Calculated properties

formula & symmetry & measured & method & result \\
\hline
monoclinic Mo$_2$Al$_2$BiSmO$_{12}$ & Pc, monoclinic & - & r2SCAN+U & energy above the convex hull of competing phases 41 meV atom⁻¹ \\
rhombohedral silicon phosphide (SiP) & R3m, rhombohedral & SiP (Cmc21): formation enthalpy = -15 kcal/mol, or -0.325 eV/atom & r2SCAN+rVV10 & formation enthalpy -0.17 eV atom⁻¹ \\
orthorhombic RuCoB$_2$ & Cmcm, orthorhombic & - & DFT (r2SCAN) & modulus of rigidity (G) 148 GPa; Young's modulus of elasticity 383 GPa \\
cubic Mg$_4$B$_6$O$_{13}$ & I-43m, cubic & - & DFT (r2SCAN) & orientationally averaged coefficient of linear thermal expansion α$_L$ at 300 K from fully quasiharmonic r²SCAN calculations 3.1 10⁻⁶/K; percentage of the positive CTE contribution offset by negative-Grüneisen modes at 300 K (r2SCAN) 12 %; r2SCAN lattice thermal conductivity to linear CTE ratio κ$_L$/α at 300 K 7.13 MW/m \\